Calculations on monoclinic CaOHI (space group C2/m) with r2SCAN+rVV10 yield a shortest O–H distance of 0.97 Å, a shortest Ca–O distance of 2.32 Å and a shortest H–I distance of 2.94 Å.